DFT results

* Cu2HgPbS4 (I-42m), +2% biaxial strain in the (001) plane, other dimensions held: r²SCAN avg. NN distance r_NN 2.404 Å, minimum first-shell distance around S 2.332 Å, first-shell S bond distance (max.) 2.639 Å
* Ba2BeN2 (I4/mmm), +1.5% uniaxial strain along [100]: r²SCAN (remark: doubtful) static dielectric constant κ 37.4
* WAlSe2S2 (Cmmm): SevenNet-l3i5 (machine-learned potential) E_form -0.43 eV/atom
* AuZn2Al6 (P-62m): GGA-PBEsol mean atomic volume 16.4 A^3/atom